Calculated properties

Crystal	System	Theory	Remark	Mean cation Bader charge q_Bader in cation plane 13 [e]	Mean cation Bader charge q_Bader in cation plane 14 [e]	Mean cation Bader charge q_Bader in cation plane 15 [e]	Mean cation Bader charge q_Bader in cation plane 16 [e]	Mean cation Bader charge q_Bader in cation plane 17 [e]
ferroelectric t-PbTiO3(001) (P4mm) between (001)-oriented platinum plates with no voltage across them	17 cation planes thick, ending in TiO2, fcc Pt strained to fit the film, abrupt single-domain model, with Al in place of all the outermost cations at its top interface, polarized toward the top interface, reached by spontaneous reversal from the opposite polarity, planes counted from the interface that the polarization points away from	r²SCAN+rVV10	not checked against measurements	2.30	1.43	2.31	1.40	2.49
short-circuited capacitor of tetragonal P4mm PbZr0.5Ti0.5O3(001) with Co-terminated CoAl(001) electrodes	17 cation planes thick, ending in PbO, ordered alloy, CsCl-type CoAl strained to fit the film, abrupt single-domain model, planes counted from the interface that the polarization points away from	r²SCAN+rVV10	not checked against measurements	1.40	2.46	1.40	2.44	0.85